[SevenNet-l3i5 (machine-learned potential)] rhombohedral Pb2LaTaO6 (R-3, no. 148): elastic constant C44 = 41.21 GPa, Poisson's ratio (Hill average) = 0.337, longitudinal speed of sound in a polycrystal = 3.917 km/s, transverse speed of sound in a polycrystal = 1.944 km/s, elastic Debye temperature = 258.1 K
[DFT-PBEsol] SrCuSn (P63/mmc): formation energy = -0.40 eV/atom